compound, symmetry, system, theory, strain energy [meV atom⁻¹], half-trace of the in-plane stress tensor (compression negative) [GPa]
V3Mn3Sn2, P-6m2, "+1.6% biaxial strain in the (0001) plane, other dimensions held", PET-OMat-S (machine-learned potential), 4.985, 3.271